Computed values

amorphous InGaZnO4 after 0.9 per nm² O-to-2 F replacements on the bare surface, recoil ejection of InF from the surface, kick along the outward normal to the group InF as a whole with ligands that it shared with its neighbours, which has 3 In-O and 1 F-Ga bonds to the surface and whose In lies 1.10 Å below the highest atom, 1.16 nm² cell at 0 K, one trajectory after a recoil of 13.1 eV by r2SCAN molecular dynamics (remark: a learned potential made the glass) → rise of the InF (at 13.51 fs) 0.570 Å, rise of the InF (at 24.61 fs) 1.01 Å, rise of the InF (at 39.52 fs) 1.53 Å, rise of the InF (at 55.83 fs) 2.01 Å, rise of the InF (at 78.43 fs) 2.56 Å, rise of the InF (at 102.43 fs) 3.05 Å